PdCu7In4 in P-3m1, trigonal, -0.5% uniaxial strain along [11-20] | PET-OMAD-S (machine-learned potential) | volume: 15 Å³ per atom